Calculated properties

We ran MACE-MPA-0 (machine-learned potential) on tetragonal Pb2SeTe [No. 99] (-1% uniaxial strain along [001]) (remark: without LO-TO splitting) and found that its maximum zone-center phonon frequency (no LO-TO splitting) is 98 cm^-1.